Computed values

Q: What does PBEsol give for a (11-20)-oriented HfZnO3 surface (space group R3c, #161) (7.9 Å thick)?
A: The mean distance to the nearest neighbour is 1.965 Å, the distance between the film's outermost nuclei is 7.243 Å and the shortest distance between two atoms is 1.844 Å.

Q: What does PBEsol give for a (0001) film of Ni (about 12 Å thick, with Cu for the outermost Ni)?
A: The mean distance to the nearest neighbour is 2.444 Å, the height between the outermost atoms is 10.12 Å and the distance from a replaced site to the nearest atom of the rest of the film is 2.490 Å.

Q: What does PBE give for the (11-20) surface of GeSi3C3Sn (space group P3m1) (5.1 Å film)?
A: The mean distance to the nearest neighbour is 1.919 Å, the distance between the film's outermost nuclei is 4.803 Å and the shortest distance between two atoms is 1.598 Å.

Q: What does PBEsol give for a (010)-oriented Al2GaSb3 surface (space group Cm, #8) (13.0 Å thick)?
A: The mean distance to the nearest neighbour is 2.649 Å, the distance between the film's outermost nuclei is 11.46 Å and the shortest distance between two atoms is 2.628 Å.

Q: What does LDA give for the (10-11) facet of akimotoite (MgSiO3) (space group R-3, #148) (7.8 Å thick)?
A: The mean distance to the nearest neighbour is 1.757 Å, the distance between the film's outermost nuclei is 7.326 Å and the shortest distance between two atoms is 1.616 Å.

Task: estimate the PBE+D3(BJ) result for a freestanding sheet of NbSe2 (space group P63/mmc, #194) (3-layer-thick film).
Answer: mean distance to the nearest neighbour 2.595 Å, height between the outermost atoms 15.55 Å and mean spacing of the layers 6.083 Å

Task: estimate the PBE result for a (11-20)-oriented TiNbN2 surface (space group P3m1, #156) (8.0 Å thick).
Answer: mean distance to the nearest neighbour 1.956 Å, distance between the film's outermost nuclei 6.609 Å and shortest distance between two atoms 1.898 Å

Q: What does PBE give for a (110)-oriented NiCo3B2 surface (space group Fmm2, #42) (7.2 Å thick)?
A: The mean distance to the nearest neighbour is 2.038 Å, the distance between the film's outermost nuclei is 6.313 Å and the shortest distance between two atoms is 1.970 Å.

Q: What does PBEsol give for a (110)-oriented Heusler InCu2Sc surface (8.9 Å thick)?
A: The mean distance to the nearest neighbour is 2.702 Å, the distance between the film's outermost nuclei is 6.934 Å and the shortest distance between two atoms is 2.695 Å.

Task: estimate the PBEsol result for a (111)-oriented alpha′-InAg3 surface (9.6 Å thick).
Answer: mean distance to the nearest neighbour 2.900 Å, distance between the film's outermost nuclei 7.640 Å and shortest distance between two atoms 2.888 Å

Q: What does PBEsol give for a (10-10)-oriented film of Zn (≈11 Å thick, Zn → Pb substitution at the outermost Zn sites)?
A: The mean distance to the nearest neighbour is 2.586 Å, the height between the outermost atoms is 10.82 Å and the distance from a replaced site to the nearest atom of the rest of the film is 3.301 Å.

Q: What does r²SCAN give for the (001) surface of FeTaO4 (space group P21/c) (7.6 Å film) (remark: not the ground state)?
A: The mean distance to the nearest neighbour is 1.918 Å, the distance between the film's outermost nuclei is 6.660 Å and the shortest distance between two atoms is 1.858 Å.

Q: What does PBE give for the (100) surface of Cd2HgTe3 (space group I-4m2) (9.4 Å film)?
A: The mean distance to the nearest neighbour is 2.817 Å, the distance between the film's outermost nuclei is 7.563 Å and the shortest distance between two atoms is 2.805 Å.

Task: estimate the PBEsol result for a (110)-oriented ZnMn surface (space group Pm-3m, #221) (10.4 Å thick).
Answer: mean distance to the nearest neighbour 2.543 Å, distance between the film's outermost nuclei 8.575 Å and shortest distance between two atoms 2.531 Å

Task: estimate the PBEsol result for the (110) surface of B2 CoFe (space group Pm-3m) (7.9 Å film).
Answer: mean distance to the nearest neighbour 2.380 Å, distance between the film's outermost nuclei 5.988 Å and shortest distance between two atoms 2.332 Å

Task: estimate the PBE result for a (10-10)-oriented InTe surface (space group P63/mmc, #194) (3.7 Å thick).
Answer: mean distance to the nearest neighbour 2.998 Å, distance between the film's outermost nuclei 1.585 Å and shortest distance between two atoms 2.998 Å

Q: What does PBEsol give for a (11-20)-oriented ordered Cd0.5Hg0.5S0.5Te0.5 surface (space group R3m, #160) (8.7 Å thick)?
A: The mean distance to the nearest neighbour is 2.557 Å, the distance between the film's outermost nuclei is 7.498 Å and the shortest distance between two atoms is 2.475 Å.

Task: estimate the LDA result for a freestanding sheet of ordered HfSe1.5S0.5.
Answer: mean distance to the nearest neighbour 2.588 Å, height between the outermost atoms 3.166 Å, lattice constant a 7.315 Å, mean distance from S to its 3 nearest neighbours 2.521 Å and mean distance from Se to its 3 nearest neighbours 2.639 Å

Q: What does LDA give for a (110)-oriented chalcopyrite AlAgTe2 surface (11.0 Å thick)?
A: The mean distance to the nearest neighbour is 2.601 Å, the distance between the film's outermost nuclei is 9.946 Å and the shortest distance between two atoms is 2.508 Å.

Q: What does PBE give for a (100)-oriented NiPdSi2 surface (space group Pmn21, #31) (8.5 Å thick)?
A: The mean distance to the nearest neighbour is 2.314 Å, the distance between the film's outermost nuclei is 6.731 Å and the shortest distance between two atoms is 2.230 Å.

Q: What does r²SCAN give for a (001)-oriented cubic ZrN surface (15.9 Å thick)?
A: The mean distance to the nearest neighbour is 2.259 Å, the distance between the film's outermost nuclei is 13.88 Å and the shortest distance between two atoms is 2.176 Å.

Q: What does PBEsol give for a (11-20)-oriented ordered Ga0.5Al0.5N surface (space group P3m1, #156) (6.3 Å thick)?
A: The mean distance to the nearest neighbour is 1.846 Å, the distance between the film's outermost nuclei is 4.841 Å and the shortest distance between two atoms is 1.781 Å.

Q: What does PBEsol give for a (101)-oriented WHfO4 surface (space group P4/mmm, #123) (5.7 Å thick)?
A: The mean distance to the nearest neighbour is 2.077 Å, the distance between the film's outermost nuclei is 4.334 Å and the shortest distance between two atoms is 2.008 Å.

Task: estimate the PBEsol result for a (100)-oriented Mo2W surface (space group Fmmm, #69) (4.7 Å thick).
Answer: mean distance to the nearest neighbour 2.575 Å, distance between the film's outermost nuclei 2.923 Å and shortest distance between two atoms 2.517 Å